ωB97M-V//ωB97X-D3(BJ) gives gaseous SnCl3(NiPr2) (name: trichloro(diisopropylamido)tin) (remark: the ion is at best metastable) an E(cation, optimized) − E(cation, neutral geometry) of -0.54 eV.
ωB97M-V//ωB97X-D3(BJ) gives gaseous BiS (name: bismuth monosulfide) an E(cation, optimized) − E(cation, neutral geometry) of -0.06 eV and an anion energy change on optimisation from the neutral molecule's geometry of -0.13 eV.